Simulation summary

Task: estimate the r2SCAN molecular dynamics result for the recoil ejection of N from the surface of rearranged form of amorphous Si3N4 with F and NH (kick along the outward normal to the N atom, which has 3 N-Si bonds to the surface and lies 1.35 Å below the highest atom, 1.16 nm² cell at 0 K, one trajectory after a recoil of 11.16 eV) (remark: a learned potential made the glass).
Answer: N rise (t = 4.48 fs) 0.54 Å, N rise (t = 9.86 fs) 1.06 Å, N rise (t = 17.83 fs) 1.57 Å, N rise (t = 28.33 fs) 2.01 Å and N rise (t = 44.83 fs) 2.51 Å